Computed values

We ran HSE on RbCuSe (space group #194) and found that its energy of formation is -0.81 eV/atom.
When RbNa2VO4 (space group I-42m) is calculated with r²SCAN, the energy of formation is -2.35 eV/atom.
When Cu3MnRu4O12 (space group #204) is calculated with r²SCAN, the energy of formation is -1.06 eV/atom.
We ran r²SCAN on BeCN2 (space group #36) and found that its energy of formation is -0.60 eV/atom.
When NaAcTi2O6 (space group Fm-3m) is calculated with r²SCAN, the energy of formation is -3.31 eV/atom.
When K2PtCl6-type Rb2TeCl6 is calculated with r²SCAN, the energy of formation is -1.49 eV/atom. As measured, it has a formation enthalpy of -1237 kJ/mol (single crystal, 298 K).
We ran r²SCAN on MgS (space group #223) and found that its energy of formation is -1.55 eV/atom. Measurements on MgS (Fm-3m) find a formation enthalpy of -351.6 kJ/mol (298 K).
When FeVO3(OH) (space group #14) is calculated with r²SCAN+U, the energy of formation is -1.88 eV/atom.
We ran r²SCAN on L21 Au2MnAl and found that its energy of formation is -0.37 eV/atom.
We ran r²SCAN on SrCeAlO4 (space group #107) and found that its energy of formation is -3.42 eV/atom.
When Ta4NiP2 (space group #63) is calculated with r²SCAN, the energy of formation is -0.65 eV/atom.
We ran r²SCAN on BaSrCrRuO6 (space group #216) and found that its energy of formation is -2.40 eV/atom.
When MgMn2Ni3As3 (space group #44) is calculated with r²SCAN, the energy of formation is -0.42 eV/atom.
We ran r²SCAN+U on KFeSi2O6 (space group Fdd2) and found that its energy of formation is -2.60 eV/atom.
We ran r²SCAN on Sr2ScPaO6 (space group I4/m) and found that its energy of formation is -3.62 eV/atom.
We ran r²SCAN on TiO2 (space group #137) and found that its energy of formation is -3.21 eV/atom. Measurements on TiO2 (phase not stated) find a formation enthalpy of -226 kcal/mol (298 K).
We ran HSE on Sr2HfZrO6 (space group #225) and found that its energy of formation is -3.40 eV/atom.
We ran r²SCANh on CdS2O7 (space group P21) and found that its energy of formation is -1.43 eV/atom.
We ran HSE on Li2SrBeF6 (space group #1) and found that its energy of formation is -3.44 eV/atom.
When Li2NiAs (space group #129) is calculated with r²SCAN, the energy of formation is -0.48 eV/atom.
When 15R-ZnS is calculated with r²SCAN, the energy of formation is -0.98 eV/atom. Experiment gives ZnS (zincblende, F-43m) a formation enthalpy of -206 kJ/mol, or -1.068 eV/atom (298.15 K).
We ran r²SCAN on TaCoIr (space group #194) and found that its energy of formation is -0.43 eV/atom.
When Sr3Lu8O15 (space group #8) is calculated with HSE, the energy of formation is -3.42 eV/atom.
When KY2NiO5 (space group #62) is calculated with r²SCAN+U, the energy of formation is -2.73 eV/atom.